When Ni5Rh4Zn [C2/m] is calculated with DFT-r2SCAN, the mean Bader atomic volume of nickel is 10.7 Å3, the mean Bader atomic volume of rhodium is 14.7 Å3 and the mean Bader atomic volume of zinc is 10.4 Å3. When Zr4IrN2 [Cmcm] is calculated with DFT-r2SCAN, the mean Bader atomic volume of zirconium is 13.8 Å3, the mean Bader atomic volume of iridium is 28.1 Å3 and the mean Bader atomic volume of nitrogen is 13.1 Å3. When Sn₃Ca₅H [#140] is calculated with DFT-r2SCAN, the mean Bader atomic volume of calcium is 16.0 Å3, the mean Bader atomic volume of tin is 51.6 Å3 and the mean Bader atomic volume of hydrogen is 14.2 Å3. When Cr₄AlAgTe₈ [#216] is calculated with r²SCAN+rVV10, the mean Bader atomic volume of silver is 24.4 Å3, the mean Bader atomic volume of aluminum is 9.3 Å3, the mean Bader atomic volume of chromium is 12.4 Å3 and the mean Bader atomic volume of tellurium is 36.5 Å3. We ran DFT-r2SCAN on In₃Pd₃Mg [#166] and found that its mean Bader atomic volume of magnesium is 6.4 Å3, its mean Bader atomic volume of palladium is 22.1 Å3 and its mean Bader atomic volume of indium is 20.1 Å3. We ran DFT-r2SCAN on Ni4GaB [Immm] and found that its mean Bader atomic volume of nickel is 10.8 Å3, its mean Bader atomic volume of gallium is 11.7 Å3 and its mean Bader atomic volume of boron is 6.3 Å3. When Sn₂CoY₂ [#12] is calculated with DFT-r2SCAN, the mean Bader atomic volume of yttrium is 17.3 Å3, the mean Bader atomic volume of cobalt is 20.1 Å3 and the mean Bader atomic volume of tin is 31.4 Å3. When C₁₄H₉BrO₃S [#4] is calculated with r²SCAN+rVV10, the mean Bader atomic volume of carbon is 10.0 Å3, the mean Bader atomic volume of hydrogen is 6.2 Å3, the mean Bader atomic volume of oxygen is 15.1 Å3, the mean Bader atomic volume of sulfur is 22.3 Å3 and the mean Bader atomic volume of bromine is 34.4 Å3. We ran r²SCAN+rVV10 on PaGaNa₂S₅ [#36] and found that its mean Bader atomic volume of sodium is 10.1 Å3, its mean Bader atomic volume of gallium is 12.9 Å3, its mean Bader atomic volume of protactinium is 18.7 Å3 and its mean Bader atomic volume of sulfur is 32.2 Å3. We ran r²SCAN+rVV10 on Sn₂Ba₃As₄ [#15] and found that its mean Bader atomic volume of barium is 29.6 Å3, its mean Bader atomic volume of tin is 26.0 Å3 and its mean Bader atomic volume of arsenic is 40.0 Å3. We ran DFT-r2SCAN on ScCu6Ga6 [Immm] and found that its mean Bader atomic volume of scandium is 11.7 Å3, its mean Bader atomic volume of copper is 12.8 Å3 and its mean Bader atomic volume of gallium is 15.3 Å3. We ran DFT-r2SCAN on RhPd₂Sb [#216] and found that its mean Bader atomic volume of palladium is 15.3 Å3, its mean Bader atomic volume of rhodium is 15.9 Å3 and its mean Bader atomic volume of antimony is 16.9 Å3. When Li4Y3BiSe8 [R-3m] is calculated with DFT-r2SCAN, the mean Bader atomic volume of lithium is 4.1 Å3, the mean Bader atomic volume of yttrium is 15.1 Å3, the mean Bader atomic volume of bismuth is 22.4 Å3 and the mean Bader atomic volume of selenium is 36.5 Å3. We ran DFT-r2SCAN on AgPt₂Sr₂ [#71] and found that its mean Bader atomic volume of strontium is 19.0 Å3, its mean Bader atomic volume of platinum is 28.7 Å3 and its mean Bader atomic volume of silver is 24.7 Å3. When Nb12Rh3Ir [Pmmm] is calculated with DFT-r2SCAN, the mean Bader atomic volume of niobium is 15.4 Å3, the mean Bader atomic volume of rhodium is 21.4 Å3 and the mean Bader atomic volume of iridium is 23.8 Å3. When MnZrSe3 [P21/m] is calculated with r²SCAN+rVV10, the mean Bader atomic volume of manganese is 12.3 Å3, the mean Bader atomic volume of zirconium is 13.4 Å3 and the mean Bader atomic volume of selenium is 30.3 Å3. We ran DFT-r2SCAN on Fe₂Eu₂Ge₂C [#12] and found that its mean Bader atomic volume of europium is 19.1 Å3, its mean Bader atomic volume of iron is 13.8 Å3, its mean Bader atomic volume of germanium is 23.5 Å3 and its mean Bader atomic volume of carbon is 14.1 Å3. We ran DFT-r2SCAN on Nb₂Si [#140] and found that its mean Bader atomic volume of niobium is 16.1 Å3 and its mean Bader atomic volume of silicon is 16.6 Å3. We ran DFT-r2SCAN on PtIrGe₂ [#26] and found that its mean Bader atomic volume of iridium is 18.4 Å3, its mean Bader atomic volume of platinum is 19.1 Å3 and its mean Bader atomic volume of germanium is 13.1 Å3. When AgCuIrF6 [P42nm] is calculated with DFT-r2SCAN, the mean Bader atomic volume of silver is 17.6 Å3, the mean Bader atomic volume of copper is 10.5 Å3, the mean Bader atomic volume of iridium is 13.9 Å3 and the mean Bader atomic volume of fluorine is 13.2 Å3. When Ga₄RhCo₂ [#139] is calculated with DFT-r2SCAN, the mean Bader atomic volume of cobalt is 12.9 Å3, the mean Bader atomic volume of rhodium is 17.2 Å3 and the mean Bader atomic volume of gallium is 13.4 Å3. We ran DFT-r2SCAN on LaCu2As2O4Se2 [C2/m] and found that its mean Bader atomic volume of lanthanum is 17.9 Å3, its mean Bader atomic volume of copper is 14.0 Å3, its mean Bader atomic volume of arsenic is 17.9 Å3, its mean Bader atomic volume of oxygen is 14.9 Å3 and its mean Bader atomic volume of selenium is 27.8 Å3. When silver hexafluoroantimonate [#132] is calculated with DFT-r2SCAN, the mean Bader atomic volume of silver is 20.1 Å3, the mean Bader atomic volume of antimony is 8.2 Å3 and the mean Bader atomic volume of fluorine is 14.7 Å3. We ran DFT-r2SCAN on Ru₂TaLa [#123] and found that its mean Bader atomic volume of lanthanum is 20.4 Å3, its mean Bader atomic volume of tantalum is 13.3 Å3 and its mean Bader atomic volume of ruthenium is 20.5 Å3. We ran DFT-r2SCAN on InAu₅Ba [#166] and found that its mean Bader atomic volume of barium is 23.7 Å3, its mean Bader atomic volume of gold is 22.0 Å3 and its mean Bader atomic volume of indium is 20.2 Å3. We ran r²SCAN+rVV10 on Y₂LiNaTe₄ [#10] and found that its mean Bader atomic volume of sodium is 9.5 Å3, its mean Bader atomic volume of lithium is 4.5 Å3, its mean Bader atomic volume of yttrium is 16.3 Å3 and its mean Bader atomic volume of tellurium is 48.0 Å3. We ran r²SCAN+rVV10 on InEu₃O [#221] and found that its mean Bader atomic volume of europium is 22.1 Å3, its mean Bader atomic volume of indium is 44.9 Å3 and its mean Bader atomic volume of oxygen is 13.6 Å3. When PdTi₃O [#140] is calculated with DFT-r2SCAN, the mean Bader atomic volume of titanium is 11.0 Å3, the mean Bader atomic volume of palladium is 25.8 Å3 and the mean Bader atomic volume of oxygen is 9.7 Å3. We ran DFT-r2SCAN on zinc tantalate [#44] and found that its mean Bader atomic volume of zinc is 9.4 Å3, its mean Bader atomic volume of tantalum is 9.1 Å3 and its mean Bader atomic volume of oxygen is 13.4 Å3. When Al₂Mn [#62] is calculated with DFT-r2SCAN, the mean Bader atomic volume of manganese is 17.4 Å3 and the mean Bader atomic volume of aluminum is 12.6 Å3. We ran r²SCAN+rVV10 on C₁₀H₁₆Cl₃N₅Os [#15] and found that its mean Bader atomic volume of osmium is 12.5 Å3, its mean Bader atomic volume of carbon is 9.9 Å3, its mean Bader atomic volume of nitrogen is 12.4 Å3, its mean Bader atomic volume of hydrogen is 6.0 Å3 and its mean Bader atomic volume of chlorine is 29.4 Å3. We ran r²SCAN+U on MoFr₃F₇ [#127] and found that its mean Bader atomic volume of francium is 39.6 Å3, its mean Bader atomic volume of molybdenum is 10.3 Å3 and its mean Bader atomic volume of fluorine is 16.4 Å3.